DFT results

Compound; Symmetry; Functional; Result
rhombohedral CdO6Si2Zn; R3, #146; DFT (PBEsol); "elastic constant C33 161.0 GPa; elastic constant C44 28.81 GPa; Poisson's ratio (Hill average) 0.307; longitudinal speed of sound in a polycrystal 6.331 km/s; transverse speed of sound in a polycrystal 3.341 km/s; elastic Debye temperature 519.5 K"
trigonal GeSSe; P3m1, #156; r2SCAN+rVV10; "elastic constant C33 32.65 GPa; elastic constant C44 9.58 GPa; Poisson's ratio (Hill average) 0.246"
rhombohedral GaInO6Sc2; R3, #146; DFT (PBE); "elastic constant C33 239.2 GPa; elastic constant C44 67.23 GPa; Poisson's ratio (Hill average) 0.314; longitudinal speed of sound in a polycrystal 7.114 km/s; transverse speed of sound in a polycrystal 3.704 km/s; elastic Debye temperature 542.1 K"
trigonal C2HfSi; P3m1, #156; DFT (PBEsol); "elastic constant C33 346.7 GPa; elastic constant C44 2.91 GPa; hole mass (harmonic mean over directions) 0.808 m_e"